Simulation summary

compound; symmetry; case; lab value; method; remark; result
ordered NbCo2In0.5Ga0.5; R-3m, rhombohedral; -; -; r²SCAN; -; volume per atom 13.7 Å³ per atom
LaRhIn; P-62m; no spin; -; r²SCAN; -; calculated electronic band gap 0.00 eV
Pt2HfAl intermetallic; P63/mmc, hexagonal; -; -; r²SCAN; -; formation energy from the elements -1.23 eV/atom
rubidium cobalt oxide (RbCoO2); P21/c, monoclinic; -; RbCoO2 (orthorhombic, Pbca): density = 4.46 g/cm³ (powder, directly measured, not X-ray density); r²SCAN+U; -; density 4.17 g/cc
praseodymium molybdenum oxide (PrMoO3); Pnma, orthorhombic; -; -; a study of an altermagnet's splitting in HSE06 (with r²SCAN+U's k-mesh correction); from a coarse k-mesh; mean altermagnetic spin-splitting energy calculated with the HSE06 hybrid functional 0.012 eV
TiFe3Co8Al4 intermetallic; Pm-3m, cubic; -; -; r²SCAN; -; "density 7.13 g/cc; signed distance to the hull of all other phases (positive above) 12 meV atom⁻¹; cohesive energy 4.86 eV/atom; N(E_F) 0.16 per eV per atom"
cristobalite-type BAsO4; I-4; -; -; an optimally tuned hybrid (PBE-based); -; "optimally tuned short-range exact-exchange fraction 33.0 %; mean-square spread of the Wannier orbital chosen for optimal tuning 1.60 Å²"
cobalt fluoride (CoF3); R-3c, rhombohedral; -; density = 3.9 g/cm³, cohesive energy = 3.77 eV per atom (heats of formation); r²SCAN; -; "density 4.00 g/cc; signed distance to the hull of all other phases (positive above) -138 meV atom⁻¹; cohesive energy 4.00 eV/atom"
potassium lithium samarium hydride (K4Li2Sm3H10); I4/mmm, tetragonal; -; -; GGA-PBE; -; formation energy from the elements -0.40 eV/atom
Nb3C2N; P-3m1, trigonal; -; -; r²SCAN; -; volume per atom 11.1 Å³ per atom
tantalum osmium antimonide (TaOsSb); F-43m, cubic; -; -; GGA-PBE; -; "density 13.55 g/cc; signed distance to the hull of all other phases (positive above) -41 meV atom⁻¹; cohesive energy 6.63 eV/atom"
rubidium lead bismuth fluoride (RbPbBiF6); P3, trigonal; -; -; r²SCAN; -; magnetization M 0.00 μB/atom
BCN; Cmc21; -; -; r²SCANh; -; formation energy from the elements -0.76 eV/atom
calcium rhodium niobium oxide (Ca2RhNbO6); P21/m, monoclinic; -; -; HSE; -; calculated electronic band gap 2.04 eV
NbGeSb; P4/nmm, tetragonal; -; -; GGA-PBE; -; "density 8.20 g/cc; signed distance to the hull of all other phases (positive above) -24 meV atom⁻¹; cohesive energy 4.80 eV/atom; N(E_F) 0.30 per eV per atom"
cesium cobalt sulfide (Cs2Co3S4); Ibam, orthorhombic; -; -; r²SCAN+rVV10; -; "site magnetic moment (max.) 2.24 Bohr magnetons; magnetization 0.00 T; E(lowest non-FM order) − E(FM) -156 meV per magnetic atom"